Simulation summary

At the DFT (r2SCAN) level, Ag2SiSe3 (Cc) shows a formation energy of -0.34 eV/atom.
According to r2SCAN+rVV10, thorium sesquiselenide (Pnma) has a formation energy of -1.98 eV/atom. In the lab, it shows a formation enthalpy of -936 kJ/mol (298 K, static bomb calorimetry).
According to DFT (r2SCAN), Ca2In3Sn3 (R-3m) has a formation energy of -0.38 eV/atom.
According to DFT (r2SCAN), ScHf2N3 (P-3m1) has a formation energy of -2.06 eV/atom.
According to DFT (r2SCAN), MgCr2V2S8 (Imm2) has a formation energy of -1.11 eV/atom.
At the HSE06+D3 level, Ca2Ga2SeS4 (P-3m1) shows a formation energy of -1.44 eV/atom.
At the DFT (r2SCAN) level, DyTl7 (Fm-3m) shows a formation energy of -0.12 eV/atom.
According to DFT (r2SCAN), Fe5Pd4 (I4/mmm) has a formation energy of -0.07 eV/atom.
According to hybrid DFT (HSE06), chekhovichite (Bi2Te2O5(TeO3)2) has a formation energy of -1.03 eV/atom.
According to HSE06+D3, Mg6GeO8 (Fm-3m) has a formation energy of -2.74 eV/atom.
At the DFT (r2SCAN) level, Sc4GeTe3 (Cmmm) shows a formation energy of -1.27 eV/atom.
At the DFT (r2SCAN) level, ZnInGaS4 (I-4) shows a formation energy of -0.86 eV/atom.